Calculated properties

1. orthorhombic KVOTe (space group Pmm2): SevenNet-0 (machine-learned potential) (remark: doubtful: it relaxed to a cell whose proportions differ from the given one's by over 8%) V/N 27.9 Å3/atom
2. rutile NiF2: LAK magnetic moment per atom 0.00 μ_B/atom
3. orthorhombic Fe4CdB4Pb (space group Cmmm), pressure: 4 GPa: PBE a-axis length 2.948 Å, b 12.87 Å, length of lattice vector c 5.716 Å, volumetric mass density 8.975 g/cm³, average nearest-neighbour interatomic distance 2.089 Å, minimum distance from B to its nearest neighbors 1.729 Å
4. full-Heusler VCo2Si: PBEsol magnetic moment per atom 0.67 μ_B/atom